DFT results

We ran r2SCAN+rVV10 on a Hf atom (bonded to 4 O, and to Ru of the surface) of intact adsorbed Hf(OiPr)4 on Ru(0001) (clean surface) (surface coverage 0.63 nm⁻²) and found that its d_min(Hf–O) is 1.93 Å, its longest Hf–O bond length is 2.12 Å, its Hf–Ru bond length to the surface is 2.57 Å and its height h above the top non-H atom of the adsorbate-free slab is 2.3 Å.
We ran r2SCAN+rVV10 on a surface Hf atom (bonded to 6 O, and to N of the adsorbate; 1.8 Å below the adsorbate-free surface's top heavy atom) beside intact adsorbed HNEtMe on hydroxylated monoclinic HfO2 (-111) facet with 2.3 terminal OH and 2.3 μ-OH groups per nm² (surface coverage 0.76 nm⁻²) and found that its d_min(Hf–O) is 2.09 Å, its longest Hf–O bond length is 2.26 Å and its bond length between surface Hf and adsorbate N is 2.44 Å.